| compound | space group | system | theory | net spin moment of the cell [μB] | largest spin moment on one atom [μB] |
|---|---|---|---|---|---|
| KSrBrI2 | Cmcm, #63 | neutral K-on-Sr antisite defect, calculated in a cell of 30 atoms | r2SCAN | 1 | 0.178 |